Formula  Symmetry  Theory  Stokes shift of the Eu²⁺ emission [eV]
NaBaScSi₂O₇  P2₁/m  r²SCAN+U ΔSCF  0.88